Task: estimate the optB88-vdW//r2SCAN+rVV10 result for the reaction Hf(NMe2)4 → Hf(NMe2)3* + NMe2* (Hf(NMe2)4 = tetrakis(dimethylamido)hafnium) at a full inhibitor layer of 1,2-ethanedithiol (bound by ethanedithiol → C2H5S2* + ½ H2; 3.2 per nm²), less one molecule per cell, on bare Ru(0001) (1.57 nm² cell) (remark: not checked against measurements; an unconfirmed saddle; the inhibitors move aside, over an unknown barrier).
Answer: ΔE_TS (vs. separated reactants) -0.06 eV, activation barrier from the adsorbed state 1.22 eV and transition-state energy difference between the inhibited and uninhibited surfaces (inhibited − uninhibited, each at its best site) 2.50 eV

Task: estimate the rev-vdW-DF2//r2SCAN+rVV10 result for the reaction N-H* + Ru(EtCp)2 → N-Ru(EtCp)* + EtCpH (Ru(EtCp)2 = bis(ethylcyclopentadienyl)ruthenium) at a full inhibitor layer of 1,2-ethanedithiol (bound by ethanedithiol + NH2* → C2H5S2* + NH3; 3.4 per nm²), less one molecule per cell, on amorphous Si3N4 with 4.3 NH2 and 4.3 NH per nm² (1.16 nm² cell) (remark: not checked against measurements; a lower path may exist; an unconfirmed saddle; its edge-sharing tetrahedra may be unusually reactive; one patch of a glass that a learned potential made; the reference layer relaxed to a lower form; the slab has a lower form).
Answer: ΔE_TS (vs. separated reactants) 2.16 eV, activation barrier from the adsorbed state 2.95 eV and transition-state energy difference between the inhibited and uninhibited surfaces (inhibited − uninhibited, each at its best site) 0.54 eV